r2SCAN run on Ta5Mo4Cr (P4/mmm) finished: N_5d(E_F) of Ta in states/(eV·Ta atom) = 0.42, N_4d(E_F) of Mo in states/(eV·Mo atom) = 0.62, N_3d(E_F) of Cr in states/(eV·Cr atom) = 1.14
r2SCAN run on A15 Ta3Sn finished: N_5d(E_F) of Ta in states/(eV·Ta atom) = 1.38, N_5s(E_F) of Sn in states/(eV·Sn atom) = 0.023, N_5p(E_F) of Sn in states/(eV·Sn atom) = 0.21